With r2SCAN meta-GGA, we obtain for Li11Nb12O36 [P1] a density of 4.60 g/cm³, an energy above competing phases of 29 meV/atom and a cohesive energy of 6.09 eV/atom.
In the lab, TaBO4 (I41/amd) shows a density of 7.86 g/cm³ (behierite). With r2SCAN meta-GGA, we obtain for TaBO4 [I41/amd] a density of 8.00 g/cm³, an energy above competing phases of -64 meV/atom and a cohesive energy of 7.14 eV/atom.